DFT results

Within GGA-PBEsol, W2TaB2 (P4/mbm, tetragonal) is found to have a c33 of 554.2 GPa, a c44 of 212.1 GPa, a Poisson's ratio (Hill) of 0.254, a longitudinal sound speed in the polycrystalline material of 5.968 km s⁻¹, a polycrystalline transverse sound velocity of 3.425 km s⁻¹ and a θD from the mean sound velocity of 499.1 K.
Within GGA-PBEsol, Ca3PbF8 (Pm-3m, cubic) (under biaxial strain of +1.6% in the (001) plane) is found to have a calculated minimum direct energy gap of 5.426 eV.